Calculated properties

r2SCAN+rVV10 run on Ca-Ta co-doped Pbcn Hf0.5Zr0.5O2 (3.12 cat.% Ca, 6.25 cat.% Ta), relaxed lattice parameters and positions (zero stress), one Zr15Hf14Ta2CaO64 SQS, no configurational averaging finished: mean Bader charge of Ta = 3.05 e, mean Bader charge of Hf = 2.74 e, mean Bader charge of Zr = 2.70 e, mean Bader charge of Ca = 1.59 e, mean Bader charge of O = -1.35 e